[DFT (LDA)] InSbS3 (space group C2/m): average volume per atom = 23.2 Å3/atom
[DFT-r2SCAN] CsPbTlCl6 (space group P312): direction-averaged optical dielectric constant = 2.844, polarization-averaged long-wavelength refractive index = 1.686
[DFT-PBEsol] rhombohedral ordered Mg0.5Cd0.5PtO3 (space group R3), on the lattice of MgZnPt2O6: theoretical band-gap energy = 1.16 eV
[SevenNet-0 (machine-learned potential)] tetragonal ordered K1.5Na0.5Te (space group P-4m2): wavenumber of the lowest-lying optical phonon at the Brillouin zone centre (negative if imaginary) = 40.16 1/cm